DFT results

* pristine W(110), Cl atom (in Cl4Mo; bonded to Mo, and to W of the surface; one of 2 alike) of the adsorbed product of the step MoCl5 → MoCl4* + Cl*, coverage 0.88 × 10¹⁴ cm⁻²: RPBE ΔSCF on r²SCAN+rVV10 geometries (remark: its lab check passed, but had no case like this; the product may have lower forms) core-level Cl 2p3/2 binding energy (from the Fermi level, calibrated to one measured line) 198.95 eV
* transition state of the gas-phase oxidative addition Ir(Me-amd)(CO)2 + NH3 → IrH(Me-amd)(NH2)(CO)2, singlet path; Me-amd: N,N'-dimethylacetamidinate: ωB97X-D3(BJ) N-H distance (breaking bond) 1.45 Å, N-H Mayer bond order (breaking bond) 0.32, Ir-N distance (forming bond) 2.08 Å, Ir-N Mayer bond order (forming bond) 0.68, Ir-H distance (forming bond) 1.64 Å, Ir-H Mayer bond order (forming bond) 0.65
* gas-phase reaction BH3(AsH3) → BH3 + AsH3: ωB97M(2)//PBE0-D3(BJ) (remark: this method missed its lab check) bond dissociation enthalpy at 298 K 65.0 kJ/mol
* diamond cubic elemental silicon, aluminum interstitial (Al_i), charge +2, spin 1/2, about Td symmetry, nucleus: Si with 4 Si at 2.35 to 2.36 Å, 4.73 Å from the atom with the most spin, mean of 4 alike: r²SCAN on HSE06 geometries (remark: the isotropic part lacks core polarization) isotropic ²⁹Si hyperfine coupling a -11.9 MHz, axial ²⁹Si hyperfine coupling b (A∥ = a + 2b) -0.27 MHz
* polar orthorhombic (Pca21) ZrO2, (001) film, -3% biaxial strain, lowest-barrier unconstrained switching path found, 32 f.u.: r²SCAN (remark: not checked against measurements; the path passes a structure below both polar states) switching barrier 30.4 meV per formula unit
* O–F pair (neutral atoms, isolated), lowest potential curve found, separated-atom asymptote set to zero: scalar-relativistic LDA (remark: not checked against measurements) interaction energy (0.8 Å apart) 20.50 eV, interaction energy (0.9 Å apart) 7.600 eV, interaction energy (1 Å apart) 0.986 eV, interaction energy (1.1 Å apart) -2.269 eV, interaction energy (1.2 Å apart) -3.721 eV
* solid Zn(C9H16NO2)2 (C9H16NO2 has SMILES COCCCN=C(C)C=C(C)[O-]), molecular crystal, space group P2/c, 2 formula units per primitive cell: r²SCAN+rVV10//rev-vdW-DF2 (remark: the same calculation in rev-vdW-DF2 missed its lab check on differences between like compounds) static sublimation energy (no vibrations) 183.9 kJ/mol, sublimation enthalpy at 298 K 179.6 kJ/mol
* a free-standing (0001) film of 10 cation layers cut from wurtzite (P63mc) GaN, bare: r²SCAN+rVV10 (remark: this method missed its lab check; the relaxation didn't fully converge) change from the bulk in the spacing between cation layers 1 and 2 (counted from the polarization's positive face) 1.7 %, change from the bulk in the spacing between cation layers 2 and 3 (counted from the polarization's positive face) -0.1 %, change from the bulk in the spacing between cation layers 3 and 4 (counted from the polarization's positive face) -0.2 %, change from the bulk in the spacing between cation layers 4 and 5 (counted from the polarization's positive face) -0.3 %, change from the bulk in the spacing between cation layers 5 and 6 (counted from the polarization's positive face) -0.3 %, change from the bulk in the spacing between cation layers 6 and 7 (counted from the polarization's positive face) -0.4 %
* iridium dioxide [P42/mnm, tetragonal], solute Al atoms, chemical-potential range limited by precipitation of the pure elements or by vacancies forming spontaneously, without other compounds as competing phases: r²SCAN (remark: this method missed its lab check) equilibrium activation energy of diffusion by Ir vacancies, from its most stable site (Ir-rich) 8.70 eV, equilibrium activation energy of diffusion by Ir vacancies, from its most stable site (O-rich) 5.84 eV
* bare Cu(111) surface, reaction RuO4 → RuO4* (between the inhibitors) at a full inhibitor layer of butylphosphonic acid (bound by BuPO3H2 → PC4H10O3* + ½ H2; 5.4 per nm²), less one molecule per cell,, in-plane cell area 1.48 nm²: optB88-vdW//r²SCAN+rVV10 (remark: not checked against measurements; the inhibitors move aside, over an unknown barrier; the reference layer relaxed to a lower form) reaction energy (from the separated reactants to the adsorbed products) -1.14 eV
* gaseous Ru(C6H6)(chd), name: (benzene)(1,3-cyclohexadiene)ruthenium: ωB97X-D3(BJ) Hirshfeld charge on the Ru atom 0.32 e, Hirshfeld charge on the benzene ligand -0.03 e, Hirshfeld charge on the 1,3-cyclohexadiene ligand -0.29 e
* initially bare cubic TaN(100) after substitution of 7.8 N per nm², each by 3 F, 0.77 nm² slab cell: r²SCAN+rVV10 (remark: a rebuilt layer, which a real surface needn't reach; from a provisional projection; r2SCAN+rVV10's magnetism here may be an artefact; the slab may be too thin; the starting surface has a lower form) mean ICOHP of the intact back bonds to N before the modification (surface Ta bonded to 1 F of the added atoms) -3.85 eV, mean ICOHP of the intact back bonds to N after the modification (surface Ta bonded to 1 F of the added atoms) -4.02 eV
* Ga–In pair (neutral atoms, isolated), spin treatment: unrestricted, state: lowest found: scalar-relativistic r²SCAN expectation value of S² (2.2 Å apart) 2.01, expectation value of S² (2.4 Å apart) 2.01
* sapphire (aluminium oxide), pair made of carbon at the aluminum position and interstitial oxygen (C_Al–O_i), charge 0, spin 1/2, about C1 symmetry, nucleus: Al with 6 O at 1.81 to 2.08 Å, 1.88 Å from the atom with the most spin: PBEsol on HSE06 geometries (remark: this charge is never the stable one) quadrupole coupling eQVzz/h of ²⁷Al -6.45 MHz, net spin on the atom (in its Voronoi cell) -0.002 electrons
* H_i in a-In-Ga-Zn-O (In:Ga:Zn = 5:1:6), number of atoms: 162, sample index: 7: r²SCAN + transition-state theory (remark: a learned potential made the glass; the activation energy is too high, to judge by measurements) log10 of the defect's diffusivity in cm²/s (charge +1, at 100 °C) -16.1, log10 of the defect's diffusivity in cm²/s (charge +1, at 200 °C) -13.0, log10 of the defect's diffusivity in cm²/s (charge +1, at 300 °C) -11.0, log10 of the defect's diffusivity in cm²/s (charge +1, at 400 °C) -9.6
* low-density amorphous InGaZnO4 (4.75 g/cm³), Zn atom (neighbours O at 1.96, 1.98, 2.02 and 2.02 Å; nearest metal Zn at 3.08 Å; 4.09 Å from the defect) at an O vacancy holding one H (charge 0; as H on metal; the missing O was bonded to 2 In and 1 Ga; nearest metals Ga at 1.8 Å, In at 2.0 Å, In at 3.0 Å, Zn at 3.1 Å and In at 3.8 Å): HSE06 on r²SCAN geometries (remark: not checked against measurements; a learned potential made the glass; the isotropic part lacks core polarization; this form is never the stable one in HSE06) isotropic ⁶⁷Zn hyperfine coupling 3.6 MHz, principal ⁶⁷Zn hyperfine value (smallest in size) 2.3 MHz, principal ⁶⁷Zn hyperfine value (middle in size) 3.0 MHz, principal ⁶⁷Zn hyperfine value (largest in size) 5.4 MHz
* the gas-phase dissociative electron attachment e⁻ + TeMe(SiH3) → TeMe + SiH3⁻: CCSD(T)//ωB97X-D3(BJ) (remark: not checked against measurements) thermochemical threshold energy at 0 K 1.18 eV
* tantalum metal [Im-3m, cubic], freestanding 1.15-nm-thick (111)-oriented thin film, number of atomic layers N = 12: PBEsol on rescaled r²SCAN geometries (remark: this method missed its lab check on elements' work functions) work function 3.99 eV
* ruthenium metal [P63/mmc, hexagonal], suspended 0.99 nm diameter [0001]-oriented nanowire, 24 atoms per unit cell, T = 300 K, transport along the wire axis: r²SCAN (remark: not checked against measurements; magnetic here, unlike the bulk, perhaps spuriously; functionals differ widely on its moments) ballistic conductance 6.31 G₀, ballistic conductance per cross-sectional area 0.641 ×10¹⁵ S/m², ratio to the bulk's ballistic conductance per area 0.382, ratio to the bulk's conductivity (at the same constant relaxation time) 0.100, share of the ballistic conductance in the better-conducting spin channel 50 %
* heavily doped InP (F-43m) with 1.56% substitution of P by S ([S] = 3.1×10²⁰ cm⁻³), periodic doping, neutral charge state, lattice vectors held at pristine r2SCAN+rVV10 values, SOC off: r²SCAN (remark: not checked against measurements) Fermi level above the conduction band edge (undoped host with as many electrons in rigid bands) 0.819 eV, density of states at the Fermi level (undoped host with as many electrons in rigid bands) 2.4e+21 per eV per cm³
* Al,Ga-codoped polar orthorhombic (Pca2_1) Hf0.5Zr0.5O2 with Al on 3.12% and Ga on 3.12% of the cation sites and compensating vacancies on 1.56% of the O sites, zero stress, single Hf15Zr15AlGaO63 SQS, single domain, axis 1 ∥ long axis, axis 3 ∥ P (fluorite reference): r²SCAN (remark: not checked against measurements) piezoelectric constant d33 -1.2 pm/V, piezoelectric constant d31 -5.1 pm/V, piezoelectric constant d32 -2.4 pm/V, piezoelectric constant d15 -5.3 pm/V, piezoelectric constant d24 14.7 pm/V, piezoelectric constant d33,f of a clamped film (along c) -3.17 pm/V
* V_O defect in the interface region of a-ZrO2 on a-SiO2, site in the amorphous ZrO2 film, 0.3 Å off interface 1, bonds to 1 silicon and 1 zirconium: HSE06 (remark: one site in one model) net spin moment (charge state +2) 0.00 μB, shortest distance across the vacancy, Si-Zr (charge state +2) 3.57 Å
* surface-bound N(CH3)2 on the mixed Ru/Si-terminated (110) plane of RuSi with the CsCl crystal structure, slab cell with a surface area of 0.97 nm²: rev-vdW-DF2 work function (1.0 per nm²) 4.32 eV, mean Bader charge per adsorbate (1.0 per nm²) -0.61 e, work function (2.1 per nm²) 3.74 eV, mean Bader charge per adsorbate (2.1 per nm²) -0.63 e, work function (3.1 per nm²) 3.39 eV, mean Bader charge per adsorbate (3.1 per nm²) -0.64 e
* gaseous Ni(PF3)2⁺, doublet, cation of: bis(trifluorophosphine)nickel: ωB97X-D3(BJ) Hirshfeld charge on the Ni atom 0.27 e, Hirshfeld charge on each trifluorophosphine ligand 0.37 e, Hirshfeld spin population on the Ni atom 0.98, Hirshfeld spin population on each trifluorophosphine ligand 0.01